{"formula": "calcium gallium germanium garnet", "sg": "Ia-3d", "xc": "r2SCANh", "low-frequency dielectric constant": 9.7}
{"formula": "β-vanadyl sulfate", "sg": "Pnma", "xc": "r2SCAN+U", "frequency of the lowest-lying optical mode [1/cm]": 58}
{"formula": "arsenopyrite-type iridium pernitride", "xc": "r2SCAN meta-GGA", "formation enthalpy [eV/atom]": 0.31}
{"formula": "Y3NiSn3", "sg": "C2/m", "xc": "r2SCAN meta-GGA", "formation enthalpy [eV/atom]": -0.78}
{"formula": "Na3WN3", "sg": "Cc", "xc": "HSE06+D3", "net magnetization [μ_B/atom]": 0.00}
{"formula": "Cu4GeO4", "sg": "P42/n", "xc": "HSE06 hybrid DFT", "computed bandgap energy [eV]": 1.74}
{"formula": "PbZrO4", "sg": "P2/c", "xc": "r2SCAN meta-GGA", "theoretical density [g/cc]": 7.64, "energy relative to the most stable decomposition products [meV/atom]": 35, "energy of cohesion [eV/atom]": 5.63}
{"formula": "Co7Al3", "sg": "C2/m", "xc": "r2SCAN meta-GGA", "shear modulus μ [GPa]": 108, "Young's modulus [GPa]": 270}
{"formula": "ordered Hf0.5Ti0.5N", "sg": "P4/mmm", "xc": "r2SCAN, with independent particles", "k (film, λ = 365 nm)": 0.71, "index of refraction of the film at 365 nm": 1.88}
{"formula": "Ba8P5Br", "sg": "I-4", "xc": "r2SCAN+rVV10", "largest principal value of the r2SCAN BTE lattice thermal conductivity tensor at 300 K [W/m·K]": 1.23}
{"formula": "Cd2SnSe4", "sg": "I-4", "xc": "Boltzmann equation in r2SCAN+rVV10", "coherence fraction κ_C/(κ_P + κ_C) at 300 K from r2SCAN BTE calculations [%]": 1.89, "κ_L anisotropy (max/min) at 300 K from the r²SCAN phonon BTE": 1.50, "lowest directional κ_L at 300 K (r2SCAN, phonon BTE) [W/m·K]": 2.46, "average relative linewidth ⟨Γ/ω⟩ at 300 K from the r2SCAN phonon Boltzmann equation [%]": 1.23, "average κ_lat (r2SCAN+vdW, 300 K) [W/m·K]": 3.28}
{"formula": "Te5O4F22", "sg": "I41/a", "xc": "r2SCAN meta-GGA", "formation enthalpy [eV/atom]": -1.97}